Computed values

adsorbed CH on Si-terminated tetragonal WSi2(112)
functional: rev-vdW-DF2
remark: the surface itself rearranges
net Bader charge on the adsorbate: -1.68 e
work function change on adsorption (one adsorbate per 1.24 nm²): -0.15 eV
highest harmonic wavenumber of the adsorbate: 3049 cm-1

amorphous InGaZnO4 of low density (4.75 g/cm³), In atom (bonded to 5 O at 2.05 to 2.31 Å), defect-free, quenched sample 5
functional: r²SCAN with semicore states
remark: such values missed their lab check, which had only other elements; a learned potential made the glass
quadrupole coupling C_Q of ¹¹⁵In: -286 MHz